First-principles data

Q: What does PBEsol (partly with r2SCAN force constants) + T-matrix and Boltzmann transport give for Se_C in 4H-SiC (4H, C(h) site, neutral defects at 1×10²⁰ cm⁻³, directionally averaged) (remark: the same calculation in r2SCAN missed its lab check; from a small supercell, whose images affect the defect strongly)?
A: The drop in κ_lat at T = 300 K is 64 % and the excess thermal resistivity at 300 K is 4.1 m K/kW.